Calculated properties

When Al1 Au1 Sn1 (space group P42/mmc, No. 131) ((1,1) superlattice) is calculated with SevenNet-l3i5 (machine-learned potential), the formation energy from the elements is -0.19 eV/atom.